DFT results

## amorphous mixed oxide of indium, gallium and zinc in the atomic proportions 5:1:3, Zn atom (bonded to 5 O at 1.93 to 2.35 Å), non-defective cell, melt-quench realization 1
HSE06 on r2SCAN geometries results
remark: such values missed their lab check; a learned potential made the glass
QCC C_Q for Zn-67: -28.2 MHz